{"formula": "trigonal Cd5ZnSeSTe4", "sg": "P3m1", "case": "m/n superlattice, m = 2, n = 2", "xc": "r2SCAN meta-GGA", "formation energy from the elements [eV/atom]": -0.61}
{"formula": "monoclinic Cu2PtAg", "sg": "P2/m", "case": "m/n superlattice, m = 1, n = 1", "xc": "RPA@r²SCAN", "formation energy from the elements [eV/atom]": -0.03}
{"formula": "orthorhombic AuF2", "sg": "Immm", "xc": "PBEsol+D3", "remark": "doubtful: it includes the strain energy of another functional's geometry", "formation energy from the elements [eV/atom]": -0.67}
{"formula": "hexagonal TiZrSc4O2", "sg": "P-6m2", "case": "m/n superlattice, m = 1, n = 1", "xc": "r2SCAN meta-GGA", "formation energy from the elements [eV/atom]": -1.58}